PBEsol on HSE06 geometries run on wurtzite AlN, substitutional calcium on the aluminum site next to substitutional scandium on the aluminum site, charge 0, spin 1/2, about C1 symmetry finished: net spin magnetization summed over all Al sites = 0.02 electrons, net spin magnetization summed over all Ca sites = 0.05 electrons, net spin magnetization summed over all N sites = 0.94 electrons, net spin magnetization summed over all Sc sites = 0.00 electrons
HSE run on alpha-Al2O3 (R-3c), interstitial molybdenum, charge +2, spin 1, about S6 symmetry finished: net spin magnetization summed over all Al sites = 0.04 electrons, net spin magnetization summed over all Mo sites = 1.54 electrons, net spin magnetization summed over all O sites = 0.42 electrons
PBEsol on HSE06 geometries run on monoclinic HfO2 (P21/c), substitutional aluminum on the hafnium site next to substitutional tantalum on the hafnium site, charge +1, spin 1/2, about C1 symmetry (remark: a lower, rearranged state exists) finished: net spin magnetization summed over all Al sites = -0.01 electrons, net spin magnetization summed over all Hf sites = -0.03 electrons, net spin magnetization summed over all O sites = 1.04 electrons, net spin magnetization summed over all Ta sites = 0.00 electrons
r2SCAN on HSE06 geometries run on α-quartz GeO2, substitutional aluminum on the germanium site next to substitutional fluorine on the oxygen site, charge -1, spin 1/2, about C1 symmetry (remark: this charge is never the stable one) finished: net spin magnetization summed over all Al sites = 0.00 electrons, net spin magnetization summed over all F sites = 0.12 electrons, net spin magnetization summed over all Ge sites = 0.49 electrons, net spin magnetization summed over all O sites = 0.39 electrons